Crystal & Symmetry & Case & experimental value & Functional & Enthalpy of formation [eV per atom] \\
\hline
scandium dioxide & C2/m & - & - & r2SCAN meta-GGA & -3.14 \\
Ba2Rh3 & Cmce & - & - & r2SCAN meta-GGA & -0.20 \\
Lu7 O32 Ta8 Y1 & C2 & - & - & r2SCANh & -3.55 \\
Au1 Ca1 O2 & C2/m & - & - & r2SCAN meta-GGA & -1.71 \\
B2 Ca1 Ru2 & I4/mmm & - & - & DFT (PBEsol) & -0.32 \\
BaCa26O27 & Fm-3m & - & - & r2SCAN0 & -3.17 \\
CuPt-ordered GaAlAs2 & R3m & - & - & r2SCAN meta-GGA & -0.54 \\
LaMn2Si2 & I4/mmm & - & - & DFT (PBEsol) & -0.53 \\
Si3 Ta4 W1 & I4/mcm & - & - & r2SCAN meta-GGA & -0.56 \\
Sc8 Te1 & I4/mmm & - & - & DFT (PBEsol) & -0.20 \\
B1 Ca4 Ge7 O28 Zr4 & P1 & - & - & r2SCAN meta-GGA & -2.66 \\
Be1 Cu2 Ge1 S4 & I-4 & - & - & r2SCAN+rVV10 & -0.63 \\
Au16 H1 Ho4 & P4/m & non-spin-polarized & - & r2SCAN meta-GGA & -0.58 \\
InWO4 & P-3m1 & - & - & r2SCAN meta-GGA & -2.01 \\
Cu1 P3 Si2 & Cc & - & - & r2SCAN+rVV10 & -0.27 \\
ZrCr47C48 & P-62m & - & - & r2SCAN meta-GGA & 0.10 \\
La2Pd6P3 & P-62m & - & - & DFT (PBEsol) & -0.97 \\
C4 Nb3 Ta1 & Pm-3m & - & - & r2SCAN+rVV10 & -0.68 \\
ScIr6Si4 & P-6m2 & - & - & r2SCAN meta-GGA & -0.86 \\
NaFeW2O8 & P2/c & - & - & r2SCAN+U & -2.15 \\
O7 W1 Y3 & C2221 & - & - & r2SCAN meta-GGA & -3.40 \\
La6WO12 & R-3 & - & La6WO12 (phase not stated): formation enthalpy = -6412 kJ/mol & HSE06 hybrid DFT & -3.33 \\
As7 Ge4 In1 Rb2 & Cm & - & - & r2SCAN meta-GGA & -0.31 \\
zinc-blende indium arsenide & - & - & formation enthalpy = -58.6 kJ/mol, or -0.304 eV/atom (298 K) & r2SCAN meta-GGA & -0.39 \\
LaCoN3 & C2/m & - & - & r2SCAN meta-GGA & -0.61 \\
C2 Si1 Zr4 & P63/mmc & - & - & r2SCAN meta-GGA & -0.77 \\
Ag1 H2 Pd2 & I4/mmm & - & - & r2SCAN meta-GGA & -0.07 \\
pyrochlore yttrium dititanate & - & - & formation enthalpy = -3874 kJ/mol (298 K) & HSEsol & -3.61 \\
In1 S3 Sc1 & P21/m & - & - & r2SCAN+rVV10 & -1.46 \\
La2 O5 Zn2 & Pnma & - & - & r2SCAN meta-GGA & -2.72 \\
Ag1 Cs1 Se4 & P212121 & - & - & r2SCAN+rVV10 & -0.48 \\
N2 Nb1 Rb1 & Pbca & - & - & r2SCAN meta-GGA & -1.00 \\